Computed values

## VMnCrAlO6 (#146)
DFT (PBE) results
remark: doubtful: the cell and its end members may not have kept one structure
ΔE_mix vs. R3 VCr2AlO6 and R3 VMn2AlO6: 0.577 meV atom⁻¹